First-principles data

radium magnesium uranium oxide (Ra2MgUO6) (#225) by r2SCAN -> U 6d orbital occupancy per atom 1.9, barycentre of the filled part of the U 6d band referenced to the valence band edge Ev -2.97 eV, U 5f orbital occupancy per atom 2.5, barycentre of the filled part of the U 5f band referenced to the valence band edge Ev -1.74 eV, O 2p orbital occupancy per atom 5.0, barycentre of the filled part of the O 2p band referenced to the valence band edge Ev -1.74 eV
SrCa2TeO6 (P21/c) by r2SCAN -> ΔE(VB1–VB2) 0.00 eV